Simulation summary

SCAN gives YAuO2 in P6_3/mmc (+3% uniaxial strain along [11-20]) a theoretical band gap of 2.7 eV.
SCAN predicts that In2Ga3P4Sb in R3m has a theoretical band gap of 0.0 eV.
DD-RSH-CAM gives C12H10Br2ZnN2O4 in P-1 a theoretical band gap of 5.0 eV.
HSE gives WMo8 in I4/mmm a theoretical band gap of 0.0 eV.
HSE predicts that Ti4Mo3 in Cm (+2% biaxial strain in the (010) plane, other dimensions held) has a theoretical band gap of 0.0 eV.
GGA-PBEsol gives BaCa2Zn11 in Immm (+2.25% shear strain between [001] and [100]) a theoretical band gap of 0.0 eV.
GGA-PBEsol predicts that TiCo6Si5 in Cmmm (at 3 GPa) has a theoretical band gap of 0.0 eV.
r²SCAN gives CaLaCo2Si4 in Amm2 a theoretical band gap of 0.0 eV.